DFT results

With DFT-r2SCAN, we obtain for Ba2HfZrO6 (Fm-3m, #225) a highest infrared-active longitudinal optical mode frequency of 686 1/cm.